{"formula": "wurtzite CdO", "sg": "P63mc", "case": "-2% biaxial strain in the (11-20) plane", "xc": "PBEsol", "calculated VBM–CBM gap [eV]": 0.00, "lab value": "unstrained CdO (Fm-3m): optical gap = 2.5 eV (direct)"}
{"formula": "FePt2Ni", "sg": "Cmmm", "case": "-1% biaxial strain in the (001) plane", "xc": "PBEsol", "longest Fe–neighbour distance in the first coordination sphere [angstrom]": 2.721, "perpendicular strain ε_⊥ along the (001) normal [%]": 0.905}
{"formula": "ScFeCl6", "case": "sheet, -1% biaxial strain in its plane", "xc": "rSCAN", "ionization potential [eV]": 7.97}
{"formula": "Al5As6In", "sg": "Cm, No. 8", "xc": "GFN1-xTB (tight binding)", "average volume per atom [A^3/atom]": 22.3}